Compound; Symmetry; Case; Functional; Mean isomer shift δ with respect to InSb [mm/s]
trigonal Cu₂Mn₂Ca₃Sb₄; P-3m1, trigonal; Sb-121 Moessbauer spectrometry; r²SCAN; 1.87
La2MgSb4; P-4m2; 121Sb Mössbauer spectrum; r2SCAN+rVV10; 0.07
orthorhombic Ag₅Sb₃; Cmmm, orthorhombic; Sb-121 Moessbauer spectrometry; r²SCAN; -3.07
monoclinic Sb₃AsSe₆; P2₁/m, monoclinic; Sb-121 Moessbauer spectrometry; r2SCAN+rVV10; -6.65
orthorhombic plutonium diantimonide (PuSb₂); Cmce, orthorhombic; Sb-121 Moessbauer spectrometry; r2SCAN+rVV10; -0.43
orthorhombic CoSmSb₃; Pbcm, orthorhombic; Sb-121 Moessbauer spectrometry; r²SCAN; -0.05
RhPt3Sb4; P2/m; 121Sb Mössbauer spectrum; r²SCAN; -0.03
Cu11Sb3; Amm2; 121Sb Mössbauer spectrum; r²SCAN; 0.75
orthorhombic ZnCaBaSb₂; Cmc2₁, orthorhombic; Sb-121 Moessbauer spectrometry; r2SCAN+rVV10; 1.12
Tl4Sn5Sb8Se24; C2/m; 121Sb Mössbauer spectrum; r2SCAN+rVV10; -6.35
triclinic Sb₆O₅F₈; P1, triclinic; Sb-121 Moessbauer spectrometry; r2SCAN+rVV10; -5.04
monoclinic ordered Rb₁.₅K₀.₅AgSb; Pm, monoclinic; Sb-121 Moessbauer spectrometry; r2SCAN+rVV10; 1.08
rhombohedral Pt₃RhSb₈; R-3, rhombohedral; Sb-121 Moessbauer spectrometry; r²SCAN; -0.39
monoclinic RuCo₃Sb₈; P2/m, monoclinic; Sb-121 Moessbauer spectrometry; r²SCAN; -0.29
hexagonal Cu₃Mn₂Sb₄; P6₃/mmc, hexagonal; Sb-121 Moessbauer spectrometry; r²SCAN; -0.48
monoclinic antimony trioxide (Sb₂O₃); P2₁/c, monoclinic; Sb-121 Moessbauer spectrometry; r²SCAN; -3.28
monoclinic Sb₂Se; P2/m, monoclinic; Sb-121 Moessbauer spectrometry; r2SCAN+rVV10; -3.75
rhombohedral Ti₃Sb₂P₆O₂₄; R3, rhombohedral; Sb-121 Moessbauer spectrometry; r²SCAN; -6.92
tetragonal Ba₇Sb₃O₂; I4/mmm, tetragonal; Sb-121 Moessbauer spectrometry; r2SCAN+rVV10; 1.27
tetragonal Rh₄MgSr₂Sb₃; P-4m2, tetragonal; Sb-121 Moessbauer spectrometry; r²SCAN; 1.94
C6H18HgMnN4Sb2Se5; P-1; 121Sb Mössbauer spectrum; r2SCAN+rVV10; -4.43
SmNiSb2; P4/nmm; 121Sb Mössbauer spectrum; r²SCAN; 0.23
tetragonal Pd₃La₄Sb₈; P-4m2, tetragonal; Sb-121 Moessbauer spectrometry; r2SCAN+rVV10; -0.18
Ba10Bi7Sb3O30; P-1; 121Sb Mössbauer spectrum; r²SCAN; 7.37
Y4Sb3S; Cmmm; 121Sb Mössbauer spectrum; r2SCAN+rVV10; 1.59
rhombohedral Co₃FeSb₁₂; R-3, rhombohedral; Sb-121 Moessbauer spectrometry; r²SCAN; -0.64
monoclinic Pt₂Ba₃Sb₄; C2/m, monoclinic; Sb-121 Moessbauer spectrometry; r2SCAN+rVV10; 0.15
monoclinic BiSb₃Se₆; P2₁/m, monoclinic; Sb-121 Moessbauer spectrometry; r2SCAN+rVV10; -6.62
orthorhombic SnBaK₂Sb₂; Pmc2₁, orthorhombic; Sb-121 Moessbauer spectrometry; r2SCAN+rVV10; 0.34
berthierite (FeSb2S4); Pnma; 121Sb Mössbauer spectrum; r²SCAN; -5.29
hexagonal AuCuSr₂Sb₂; P-6m2, hexagonal; Sb-121 Moessbauer spectrometry; r2SCAN+rVV10; 1.73
tetragonal ordered BaPd₂Sb₁.₅P₀.₅; P-4m2, tetragonal; Sb-121 Moessbauer spectrometry; r²SCAN; 0.46